reaction Ru(dmpd)2* + O* → Ru(CH3C(CH)CHC(CH2)CH3)(dmpd)* + OH* on Ru(10-15), dmpd: 2,4-dimethylpentadienyl | harmonic transition-state theory on r2SCAN+rVV10//rev-vdW-DF2 (remark: the same calculation in rev-vdW-DF2 missed its lab check on barriers; a much lower path may exist) | log10 of the forward rate constant in s⁻¹ (200 °C, per site at unit coverages) -3.6 | log10 of the forward rate constant in s⁻¹ (300 °C, per site at unit coverages) -0.8 | log10 of the forward rate constant in s⁻¹ (400 °C, per site at unit coverages) 1.1 | log10 of the backward rate constant in s⁻¹ (300 °C, per site at unit coverages) -12.1
surface reaction AlH(CH<sub>3</sub>)<sub>2</sub>_ads → Al(CH<sub>3</sub>)<sub>2</sub>_ads + H_ads on RhAl(110), Al/Rh termination | harmonic transition-state theory on RPBE//rev-vdW-DF2 (remark: a bond is so stretched that an adsorbate may be little more than its pieces) | log10 of the forward rate constant in s⁻¹ (200 °C) 11.1 | log10 of the forward rate constant in s⁻¹ (300 °C) 11.4 | log10 of the forward rate constant in s⁻¹ (400 °C) 11.6
IrH* + H* → Ir* + H<sub>2</sub>* on Ir(111) | harmonic transition-state theory on RPBE//rev-vdW-DF2 (remark: probably too high; no saddle, and the path may rise further) | log10 of the forward rate constant in s⁻¹ (200 °C, per site at unit coverages) 6.2 | log10 of the forward rate constant in s⁻¹ (300 °C, per site at unit coverages) 7.9 | log10 of the forward rate constant in s⁻¹ (400 °C, per site at unit coverages) 9.1 | log10 of the backward rate constant in s⁻¹ (300 °C, per site at unit coverages) 12.4
dissociation of adsorbed CH<sub>2</sub>NC(CH<sub>2</sub>)N into adsorbed CH<sub>2</sub>CN and CH<sub>2</sub>N on the Si-terminated NiSi<sub>2</sub>(111) surface | harmonic transition-state theory on rev-vdW-DF2 (remark: this method missed its lab check on barriers) | log10 of the forward rate constant in s⁻¹ (200 °C) 7.3 | log10 of the forward rate constant in s⁻¹ (300 °C) 8.5 | log10 of the forward rate constant in s⁻¹ (400 °C) 9.4 | log10 of the backward rate constant in s⁻¹ (300 °C, per site at unit coverages) 9.5
reaction Cu(dmap)2* → Cu(CH3N(CH3)CH2CH(CH2)O)(dmap)* + H* on Al-terminated θ-CuAl2(001) precovered with 3.8 CH3 per nm², 1.83 nm² cell, dmap: 1-dimethylamino-2-propoxide | harmonic transition-state theory on optB88-vdW//rev-vdW-DF2 (remark: the same calculation in rev-vdW-DF2 missed its lab check on clean surfaces' barriers; the surface itself rearranges; the layer rearranges into a higher form than its reference, and a lower one may exist; the search may have missed a lower arrangement of the layer; may be too fast, as any rise to the separated fragments isn't counted) | log10 of the forward rate constant in s⁻¹ (200 °C) -1.7 | log10 of the forward rate constant in s⁻¹ (300 °C) 0.8 | log10 of the forward rate constant in s⁻¹ (400 °C) 2.6 | log10 of the reaction probability per collision from the gas (300 °C, if the layer doesn't block it) 0.0
MoF* → Mo* + F* on Mo(111) | harmonic transition-state theory on optB88-vdW//rev-vdW-DF2 (remark: the same calculation in rev-vdW-DF2 missed its lab check on barriers) | log10 of the forward rate constant in s⁻¹ (200 °C) 8.1 | log10 of the forward rate constant in s⁻¹ (300 °C) 8.9 | log10 of the forward rate constant in s⁻¹ (400 °C) 9.5 | log10 of the backward rate constant in s⁻¹ (300 °C, per site at unit coverages) 10.8
reaction Rh(cod)(Cp)* → Rh(cod)* + (Cp)* on Rh(111) precovered with 3.8 NH per nm², 1.57 nm² cell, cod: 1,5-cyclooctadiene | harmonic transition-state theory on r2SCAN+rVV10//rev-vdW-DF2 (remark: the same calculation in rev-vdW-DF2 missed its lab check on clean surfaces' barriers; only an estimate, as no saddle converged; the slab's lower magnetic state isn't used; may be too fast, as any rise to the separated fragments isn't counted) | log10 of the forward rate constant in s⁻¹ (200 °C) 5.5 | log10 of the forward rate constant in s⁻¹ (300 °C) 6.7 | log10 of the forward rate constant in s⁻¹ (400 °C) 7.6
reaction Ir(CO)<sub>3</sub>* → Ir(CO)<sub>2</sub>* + CO* on Si-terminated IrSi(011) (axes b < a < c) | harmonic transition-state theory on rev-vdW-DF2 (remark: this method missed its lab check on barriers) | log10 of the forward rate constant in s⁻¹ (200 °C) 7.7 | log10 of the forward rate constant in s⁻¹ (300 °C) 8.7 | log10 of the forward rate constant in s⁻¹ (400 °C) 9.3 | log10 of the backward rate constant in s⁻¹ (300 °C, per site at unit coverages) 4.1
dissociation of adsorbed MoO(NH<sub>3</sub>)Cl<sub>2</sub> into adsorbed MoO(NH<sub>2</sub>)Cl<sub>2</sub> and H on Mo/N-terminated β-Mo<sub>2</sub>N(001) | harmonic transition-state theory on RPBE//rev-vdW-DF2 | log10 of the forward rate constant in s⁻¹ (200 °C) 3.0 | log10 of the forward rate constant in s⁻¹ (300 °C) 4.5 | log10 of the forward rate constant in s⁻¹ (400 °C) 5.6 | log10 of the backward rate constant in s⁻¹ (300 °C, per site at unit coverages) -2.3
*CH<sub>2</sub>C(O)O → *CH<sub>2</sub>CO + *O over Pt(111) | harmonic transition-state theory on rev-vdW-DF2 (remark: this method missed its lab check on barriers) | log10 of the forward rate constant in s⁻¹ (200 °C) 3.7 | log10 of the forward rate constant in s⁻¹ (300 °C) 5.4 | log10 of the forward rate constant in s⁻¹ (400 °C) 6.6 | log10 of the backward rate constant in s⁻¹ (300 °C, per site at unit coverages) 5.0
reaction CH<sub>3</sub>N(C)CHCN(CH)CH<sub>3</sub>* + O* → CH<sub>3</sub>N(C)CHCN(C)CH<sub>3</sub>* + OH* on the Co(0001) surface | harmonic transition-state theory on r2SCAN+rVV10//rev-vdW-DF2 (remark: the same calculation in rev-vdW-DF2 missed its lab check on barriers) | log10 of the forward rate constant in s⁻¹ (200 °C, per site at unit coverages) 3.4 | log10 of the forward rate constant in s⁻¹ (300 °C, per site at unit coverages) 5.1 | log10 of the forward rate constant in s⁻¹ (400 °C, per site at unit coverages) 6.2 | log10 of the backward rate constant in s⁻¹ (300 °C, per site at unit coverages) 4.2
the reaction Ti(CH3CH(CH3)O)2(NH)* → Ti(CH3CH(CH3)OH)(CH3CH(CH3)O)N* on N/Ti-terminated TiN(100) | harmonic transition-state theory on rev-vdW-DF2 (remark: this method missed its lab check on barriers) | log10 of the forward rate constant in s⁻¹ (200 °C) -7.3 | log10 of the forward rate constant in s⁻¹ (300 °C) -3.9 | log10 of the forward rate constant in s⁻¹ (400 °C) -1.5 | log10 of the backward rate constant in s⁻¹ (300 °C) 10.8